- Ti<sub>4</sub>MoC<sub>4</sub>N (No. 166), Ru<sub>Mo</sub> defect, 1 in 4: r2SCAN+SOC (remark: doubtful: it includes the strain energy of another functional's geometry) energy of substitution 1.59 eV
- Ca<sub>3</sub>Al<sub>2</sub>O<sub>6</sub> (C3A) (No. 139), (101)-oriented surface, 10.8 Å film: HSE surface energy γ 0.95 J/m2
- (110)-oriented AuSn<sub>5</sub>P<sub>4</sub> surface (No. 139), 11.1 Å film: HISS theoretical electronic band gap 0.00 eV
- CuMn<sub>2</sub>S<sub>4</sub> (No. 141): GGA-PBEsol density of states N(E) averaged over approximately E<sub>F</sub> ± 0.4 eV 0.470 states/eV per atom, spin polarisation near the Fermi level -57.31 %, maximum atom-resolved spin moment 2.364 μ_B